Simulation summary

At the DFT (r2SCAN) level, Cu₂WScC in P1̄ shows a heat of formation of -0.26 eV atom⁻¹.